{"compound": "ordered Sc2Te0.5Se2.5", "space_group": "#5", "method": "HSE", "enthalpy of mixing ΔH_mix from the R-3c end members Sc2Se3 and Sc2Te3 [meV atom⁻¹]": 15.88}